DFT results

ordered Hf0.5Zr0.5O2 in Pc, monoclinic, tantalum-nitrogen pair (Ta_Hf–N_O), polar orthorhombic phase, Hf and Zr in alternate (001) planes, charge +1, spin 1/2, on the O site with 2 Hf and 1 Zr at a mean 2.11 Å, about C1 symmetry, nucleus: Zr with 6 O at 2.03 to 2.26 Å and 1 N at 2.28 Å, 2.28 Å from the atom with the most spin
functional: HSE
remark: this charge is never the stable one
net unpaired spin inside the atomic Voronoi polyhedron: -0.007 electrons
spin-up minus spin-down s occupation in the atom's PAW sphere: -0.002 electrons
integrated d spin density inside the atomic PAW sphere: -0.007 electrons

an O vacancy with added 2 F near the interface of HfO2 on GaN(0001), 0.8 Å into the amorphous HfO2 from interface 1, the Ga face, (0001), of GaN against HfO2
functional: HSE
remark: one site in one model; includes a wider rearrangement of the stack; a lower structure may be missing; not checked against measurements
E_pass (vs. F2 molecules, EF at GaN midgap, exothermic if negative): -8.15 eV
passivation reaction energy (negative if exothermic) from 2 HF, releasing H2 (Fermi level at mid-gap of GaN): -2.34 eV

unsupported (100) nanosheet comprising 6 cationic layers of orthorhombic Pca21-HfO2, polar axis c, with 1 × (O added as a peroxide) on each face per 25 Å² cell
functional: PBEsol on r2SCAN+rVV10 geometries
remark: not checked against measurements; the bare film is only metastable
oxygen adsorption energy E_ads per adatom in the peroxo configuration, with respect to the clean film and O2 (exothermic if negative): -0.065 eV

Si(111), with one H on each top Si atom, then modified (added HF: 2.6 per nm²), recoil ejection of F from the surface, kick along the outward normal to the F atom, which has 1 F-Si bond to the surface and is outermost, 1.15 nm² cell at 0 K
functional: r²SCAN
remark: Bader's method divides the host's own bonds unreliably
mean partial charge from Bader analysis on the silicon attached to it before momentum transfer: 2.08 e

Ga DB (N_3 back-bonds) with added F, Si3N4 on polar GaN, near-interface, 0.6 Å into the GaN from interface 1, the Ga face, (0001), of GaN against Si3N4
functional: HSE
remark: one site in one model
net spin moment, q = 0: 0.00 Bohr magnetons
d(F–Ga), shortest bond of the F atom, q = 0: 1.817 Å
intrinsic atomic orbital charge, F atom, q = 0: -0.55 e

Ga-Zn-O in the amorphous phase (Ga:Zn at. ratio 5:1), O atom (neighbours Ga at 1.84 Å (which has 4 O), Ga at 1.90 Å (5 O), Ga at 2.05 Å (5 O)), defect-free, quenched sample 8, 1 eV broadening, energy scale calibrated to ZnO's measured peak
functional: r2SCAN with a full core hole
remark: such values missed their lab check; a learned potential made the glass
E_onset (O K-edge, σ = 0.25 Mb): 532.51 eV
E_centroid (O K-edge XAS, 528–548 eV): 538.81 eV
O K-edge XAS peak position (1st of 3 peaks): 534.9 eV
O K-edge photoabsorption peak location (no. 2 of 3): 540.3 eV
energy position of peak 3 of 3 in the O K-edge absorption spectrum: 546.1 eV

SiO2 on 4H-SiC(11-20), Si atom (bonded to 2 O at 1.65 to 1.68 Å, 1 C at 1.88 Å and 1 Si at 2.37 Å; 1.5 Å from the defect's centre; 0.7 Å into the amorphous SiO2 from the interface) at an O vacancy (charge -2; 2.0 Å into the amorphous SiO2 from the interface) in a stack
functional: r2SCAN ΔSCF on HSE06 geometries
remark: atoms' shifts narrowly missed their lab check; one small model of the interface; its carriers may lie in a trap of the stack's own; the defect has rebonded away from its first site; the frozen core made Si's shifts 12% too large in test molecules; includes this model's interface dipole
Si 2p BE shift (reference: mean peak position inside defect-free 4H-SiC): -0.11 eV

α-Al2O3 in R-3c, interstitial Fe, in its lowest form at each charge
functional: r²SCAN
remark: the spin is unsure; not checked against measurements
Ω_rel for q = +2 with EF at the valence-band maximum: 10.5 Å³
Ω_rel for q = +2 with EF at the conduction-band minimum: 26.4 Å³
change in formation energy per unit tensile biaxial strain in the (001) plane for charge state +2 with the Fermi level at the valence band maximum: 23 meV/%
rate of change of formation energy with axial tensile strain, stress applied along [100] only, charge +2, electron chemical potential at the valence band maximum: 8 meV/%

clean Ru(0001), gain peak (mostly the umbrella of CH3 bonded to three Ru) in the infrared difference spectrum (after less before, reacting groups only, field normal to the surface, 20 cm-1 line width) of the step OMe* → O* + CH3* (earlier: OMe is adsorbed alone), 1.0 nm² cell
functional: r2SCAN+rVV10
remark: such values missed their lab check in r2SCAN+rVV10; the product may have lower forms
harmonic wavenumber: 1190 cm⁻¹

zinc blende Si0.5Ge0.5 in F-43m, cubic, vanadium dopant on a silicon site, an ordered alloy, charge -1, spin 1, about Td symmetry, nucleus: Ge with 3 Si at 2.38 to 2.39 Å and 1 V at 2.47 Å, 2.47 Å from the atom with the most spin, mean of 4 alike
functional: r2SCAN on HSE06 geometries
remark: the isotropic part lacks core polarization
isotropic ⁷³Ge hyperfine constant: 21.2 MHz
uniaxial part (A∥ − A_iso)/2 of the Ge-73 hyperfine tensor: 1.26 MHz

In-Zn-O in the amorphous phase (In:Zn at. ratio 2:1), O atom (neighbours Zn at 1.93 Å (which has 4 O), Zn at 2.07 Å (3 O), In at 2.16 Å (6 O), In at 2.41 Å (6 O); 3.54 Å from the defect) at an O vacancy (charge 0; the missing O was bonded to 1 In and 2 Zn; nearest metals Zn at 1.7 Å, In at 1.8 Å, Zn at 2.4 Å, In at 3.5 Å and In at 3.5 Å)
functional: r2SCAN ΔSCF
remark: not checked against measurements; a learned potential made the glass; includes a lasting rearrangement of the glass
core-electron binding energy shift ΔCEBE of O 1s from the O mean in the defect-free film: -0.03 eV

a bilayer of WSSe (Se-W-S from the bottom) on WSSe (S-W-Se from the bottom) in AbA BcB stacking, at +4% biaxial strain, sites lettered from the bottom, anions in capitals
functional: HSE06-D3(BJ) on r2SCAN+rVV10 geometries
remark: not checked against measurements
Δφ (electrostatic potential in vacuum, above minus below): -46.0 mV